First-principles data

LDA (VWN) run on rhombohedral TiTaC₂ (space group R-3m) finished: electronic density of states near the Fermi level (within about 0.2 eV) = 0.296 states/eV per atom, avg. Fermi velocity vF = 6.758 10⁵ m/s
r2SCAN run on TaRuCN (space group P3m1) finished: electronic density of states near the Fermi level (within about 0.2 eV) = 0.605 states/eV per atom, avg. Fermi velocity vF = 3.138 10⁵ m/s
PBEsol run on monoclinic Pd₃Ir₂NiSi₃ (space group Pm) finished: electronic density of states near the Fermi level (within about 0.2 eV) = 0.508 states/eV per atom
PBE run on hexagonal NaSrP (space group P-62m), biaxial ε∥ = -1%, (0001) plane finished: (0001) out-of-plane strain = 0.475 %
SCAN run on rhombohedral CaBi₂SnO₆ (space group R-3), biaxial ε∥ = -0.75%, (0001) plane (remark: doubtful) finished: hole effective mass mh* harmonically averaged over directions = 3.889 m₀
r2SCAN run on hexagonal WN (space group P6₃mc) finished: lowest ω_opt(Γ) (< 0 if imaginary) = 88.70 cm^-1
r2SCAN run on trigonal SnSi₃ (space group P3m1) finished: enthalpy of formation = 0.15 eV/atom
PBEsol run on tetragonal SrO₂ (space group I4/mmm) finished: CBM effective mass = 0.59 m₀